{"compound": "K2CdSiS4", "space_group": "I-42m", "method": "BEEF-vdW", "remark": "without LO-TO splitting", "maximum zone-center phonon frequency (no LO-TO splitting) [1/cm]": 474}
{"compound": "Cd2SeTe", "space_group": "P-4m2", "system": "-2.25% uniaxial strain along [001], other dimensions held", "method": "HSE06", "computed direct band gap [eV]": 1.399, "strain energy [meV atom⁻¹]": 3.289, "uniaxial normal stress (compression negative) [GPa]": -1.305}
{"compound": "stannite Cu2CdSiTe4", "space_group": "I-42m", "system": "+1.5% biaxial strain in the (001) plane", "method": "LDA", "remark": "without LO-TO splitting", "maximum zone-center phonon frequency (no LO-TO splitting) [1/cm]": 351}
{"compound": "CsZnTlF4", "space_group": "I4mm", "system": "+1% uniaxial strain along [001]", "method": "r2SCAN", "atomic volume [Å³/atom]": 18.3}
{"compound": "ordered Cd0.8Hg0.2S", "space_group": "I-4m2", "method": "HSE06", "computed band-gap energy [eV]": 1.70}
{"compound": "AuGeAs2", "space_group": "C2/m", "system": "+1% equibiaxial strain in (100)", "method": "PBEsol", "remark": "without LO-TO splitting", "maximum zone-center phonon frequency (no LO-TO splitting) [1/cm]": 226}
{"compound": "Ni8LiCu3", "space_group": "P-3m1", "method": "PBEsol", "DOS near E_F (about ±0.4 eV) [states/eV per atom]": 1.257, "spin polarization near the Fermi level [%]": -42.87, "shear modulus (VRH average) [GPa]": 84.07, "Hill-averaged Young's modulus [GPa]": 219.2, "single-crystal elastic constant C11 [GPa]": 341.3, "single-crystal elastic constant C12 [GPa]": 128.8}
{"compound": "Au2CdPbS2Se2", "space_group": "Fmm2", "method": "vdW-DF3-opt1", "DOS near E_F (about ±0.2 eV) [states/eV per atom]": 0.414}